the (010) orthorhombic TaWN2 surface (#26) (17.5 Å film) was studied in PBE, where its density of states within about 0.2 eV of the Fermi level equals 0.419 states/eV per atom.
Within PBE+D3(BJ), a sheet of LuVS6 (Pm) (1 layer) is found to have a density of states within about 0.2 eV of the Fermi level of 0.276 states/eV per atom.
Within LDA, the (110) L21 MnAu2Al surface (4.5 Å film) is found to have a density of states within about 0.2 eV of the Fermi level of 0.516 states/eV per atom, a spin polarisation near the Fermi level of -17.97 % and a largest spin moment on one atom of 4.207 μB.
Within PBE, the (001) surface of osbornite (titanium nitride) (19.1 Å film) is found to have a density of states within about 0.2 eV of the Fermi level of 0.417 states/eV per atom.